solid Al2(C7H10F6NO2)2(Me)4 (C7H10F6NO2 has SMILES COCCNCC([O-])(C(F)(F)F)C(F)(F)F), molecular crystal, space group P21/c, 2 formula units per primitive cell, hypothetical packing copied from the In analogue | rev-vdW-DF2 | mean distance between bonded aluminum and oxygen atoms: 2.034 Å | mean distance between bonded aluminum and carbon atoms: 1.987 Å | mean distance between bonded aluminum and nitrogen atoms: 2.176 Å | shortest intermolecular oxygen–hydrogen contact distance: 2.34 Å | shortest intermolecular carbon–hydrogen contact distance: 2.62 Å | shortest intermolecular fluorine–hydrogen contact distance: 2.42 Å
solid Al2(C5H9O2)2(Et)4 (C5H9O2 has SMILES [O-]CC1CCCO1), molecular crystal, space group P21/c, 4 formula units per primitive cell | rev-vdW-DF2 | mean distance between bonded aluminum and oxygen atoms: 1.996 Å | mean distance between bonded aluminum and carbon atoms: 1.995 Å | shortest intermolecular carbon–hydrogen contact distance: 2.74 Å | shortest H···H contact between neighboring molecules: 2.20 Å | shortest C···C contact between neighboring molecules: 3.50 Å